DFT results

r²SCAN gives WMn2B4 (space group Immm) a net spin moment of 0.60 μ_B/atom.
r²SCAN gives Ca₇Zr(BO₃)₆ (space group R-3, No. 148) a net spin moment of 0.00 μ_B/atom.
r²SCAN+rVV10 predicts that LiBi₂Cl₇ (space group P-1, No. 2) has a net spin moment of 0.00 μ_B/atom.
r²SCAN predicts that ordered Cd₀.₅Zn₀.₅SiAs₂ (space group I-4, No. 82) has a net spin moment of 0.00 μ_B/atom.
r²SCAN predicts that DyTi₂Ir₂ (space group I4/mmm, No. 139) (remark: 4f moments left out) has a net spin moment of 0.00 μ_B/atom.
r²SCAN predicts that MgAl₂Te₄ (space group I-4, No. 82) has a net spin moment of 0.00 μ_B/atom.
r²SCAN gives BaLaF₅ (space group P4/nmm, No. 129) a net spin moment of 0.00 μ_B/atom.
r²SCANh predicts that wurtsalt ZnZrN₂ (space group P3m1, No. 156) has a net spin moment of 0.00 μ_B/atom.
r²SCAN+rVV10 gives Ba₄SnS₅ (space group R-3m, No. 166) a net spin moment of 0.00 μ_B/atom.
r²SCAN predicts that Sr2Ir3O8 (space group R-3m) (remark: the magnetic order is undecided) has a net spin moment of 0.07 μ_B/atom.
r²SCAN predicts that NbFeB₃ (space group Cmcm, No. 63) has a net spin moment of 0.00 μ_B/atom.
r²SCAN predicts that Ba₂InRuO₆ (space group P-3m1, No. 164) (remark: the magnetic order is undecided) has a net spin moment of 0.00 μ_B/atom.